First-principles data

compound, system, method, remark, result
"Mo growth on Mo(110) by thermal ALD, half-cycle A: MoF₅, half-cycle B: SiH₄", "doses: 10 Pa for 2 s then 100 Pa for 10 s, with 5 s purges", a mean-field microkinetic model on optB88-vdW//rev-vdW-DF2 (worse than guessing on published processes), this model missed its lab check; some by-products' volatility is assumed, "lower bound of the atomic layer deposition temperature window, scanned over 50–400 °C 75 °C; maximum ALD window temperature in a 50–400 °C scan 400 °C"
thermal ALD growth of Ir on the Ir(111) substrate with consecutive O₂ and CH₃OH exposures after each Ir(cod)(MeCp) dose, "doses: 10 Pa for 2 s then 100 Pa for 10 s then 100 Pa for 10 s, with 5 s purges, cod: 1,5-cyclooctadiene", a mean-field microkinetic model on rev-vdW-DF2 (worse than guessing on published processes), "this model missed its lab check; the model has no sink for the precursor's carbon, so any that stays limits growth; rests on which adsorbates are assumed to crowd each other; the precursor may go on decomposing, so the real window may end far lower; the film may be impure", "lower bound of the atomic layer deposition temperature window, scanned over 50–400 °C 300 °C"
"Ru(0001) surface under thermal ALD of Ru with Ru₃(CO)₁₂, O₂ and NH₃ supplied in turn", "doses: 10 Pa for 2 s then 100 Pa for 10 s then 100 Pa for 10 s, with 5 s purges", a mean-field microkinetic model on r2SCAN+rVV10//rev-vdW-DF2 (worse than guessing on published processes), "this model missed its lab check; the model has no sink for the precursor's carbon, so any that stays limits growth", "lower bound of the atomic layer deposition temperature window, scanned over 50–400 °C 100 °C"
"thermal ALD of Rh on Rh(111) from Rh(acac)3, then CH3CH2I, then H2", "doses: 10 Pa for 2 s then 100 Pa for 10 s then 100 Pa for 10 s, with 5 s purges, acac: acetylacetonate", a mean-field microkinetic model on rev-vdW-DF2 (worse than guessing on published processes), "this model missed its lab check; the model has no sink for the precursor's carbon, so any that stays limits growth; rests on which adsorbates are assumed to crowd each other; the precursor may go on decomposing, so the real window may end far lower; the film may be impure; by-products leave only because the model's crowding weakens their binding", "lower bound of the atomic layer deposition temperature window, scanned over 50–400 °C 200 °C"